Computed values

## La₂SeSO₆Cl₂ [Pm]
DD-r²SCANH results
calculated E_g: 7.44 eV